Sc6Zn5In [Immm] by r2SCAN -> Drude plasma energy ħΩ_p 3.32 eV, rms Fermi velocity ⟨v_F²⟩^(1/2) 3.32 ×10⁵ m/s, figure of merit ρ_0λ 16.1 ×10⁻¹⁶ Ω m², ω_p,min 3.13 eV, max. plasma freq. 3.47 eV, ρλ along the most favorable axis 14.9 ×10⁻¹⁶ Ω m²
RhPd14Sb [Amm2, #38] by r2SCAN -> saturation magnetic polarisation J_s 0.21 T, degree of spin polarisation at the Fermi energy -52 %
Sc2CoPt [P4/mmm, #123] by r2SCAN -> DOS at E_F 0.35 per eV per atom
BiSnSe [R3m, #160] by HSE06 -> calculated electronic band gap E_g with SOC included 0.00 eV
CoNiZnGe [F-43m] by r2SCAN -> Co 3d PDOS at E_F (states/eV/Co atom) 0.39, Ni 3d PDOS at E_F (states/eV/Ni atom) 0.22, Zn 3d PDOS at E_F (states/eV/Zn atom) 0.012, Ge 4s PDOS at E_F (states/eV/Ge atom) 0.040, Ge 4p PDOS at E_F (states/eV/Ge atom) 0.21
CaAgTeBr [R-3m, #166] by r2SCAN + spin-orbit coupling -> VB spin splitting 0.00 meV, valence-band spin-splitting strength α_v 0.00 eV Å, spin splitting of the conduction band 0.00 meV, SOC-induced spin-splitting parameter α (conduction band) 0.00 eV Å
TlLa(SO4)2 [R-3m, #166] by r2SCAN -> V_zz(Tl) 2.62 ×10²¹ V/m², η_Q(Tl) 0.00, V_zz(La) -24.4 ×10²¹ V/m², η_Q(La) 0.00, magnitude of the La quadrupole coupling constant 121 MHz, frequency of the uppermost La NQR line 26.0 MHz
CsUMoO6 [Imma, #74] by HSE06 -> max. abs. magnetic moment per Mo atom (within atomic spheres) 0.49 Bohr magnetons, max. abs. magnetic moment per U atom (within atomic spheres) 0.12 Bohr magnetons
Tl3PaBr7 [Cm, #8] by r2SCAN+rVV10 -> energy above the ground-state hull 51 meV atom⁻¹, energy of cohesion 3.48 eV atom⁻¹, mass per unit volume 6.00 g/cm^3, formation energy E_f calculated with spin–orbit coupling (SOC) -1.220 eV atom⁻¹
Mg3Au4Al [P4/mmm, #123] by r2SCAN -> real dielectric function ε_1(633 nm) -32, ε_2 at 633 nm 21
Ni2AsS2 [P6_3/mmc, #194] by r2SCAN+rVV10 -> magnitude of the As quadrupole coupling constant 86.7 MHz, frequency of the uppermost As NQR line 43.3 MHz, V_zz(S) -0.14 ×10²¹ V/m², η_Q(S) 0.00, magnitude of the S quadrupole coupling constant 0.228 MHz, frequency of the uppermost S NQR line 0.114 MHz
Ag2AsSe2S [Cmc2_1, #36] by r2SCAN+rVV10 -> V_zz(Ag) -5.94 ×10²¹ V/m², η_Q(Ag) 0.63, V_zz(As) -5.13 ×10²¹ V/m², η_Q(As) 0.25, magnitude of the As quadrupole coupling constant 38.6 MHz, frequency of the uppermost As NQR line 19.5 MHz
Ca2NbN3 [Cmc2_1, #36] by r2SCAN -> formation enthalpy -1.41 eV atom⁻¹
Mg2AlTaN4 [Pmn2_1, #31] by r2SCAN -> C11 285 GPa, C12 111 GPa, C13 105 GPa, C22 266 GPa, C23 109 GPa, C33 187 GPa
RbAgZrTe3 [P2_1/m, #11] by r2SCAN+rVV10 -> hole eff. mass (b direction) 0.19 m₀, effective mass of holes in the [101] direction 0.89 m₀, hole effective mass at 13° from [10−1] 4.9 m₀
ScZr2TiO [P4/mmm, #123] by r2SCAN -> CIELAB lightness L* 79, colour parameter a* -2, b* 4, C* (CIELAB color) 5